We ran PBEsol on Ru3IrO8 in C2/m (-0.75% biaxial strain in the (001) plane) and found that its electronic density of states near the Fermi level (within about 0.4 eV) is 0.553 states/eV per atom, its energy difference ΔE with respect to the unstrained lattice is 1.124 meV atom⁻¹ and its ⟨σ∥⟩ (tension positive) is -2.171 GPa.

We ran RPBE on rhombohedral BiAlO3 in R3m (at 2.5 GPa) and found that its calculated energy band gap is 2.53 eV.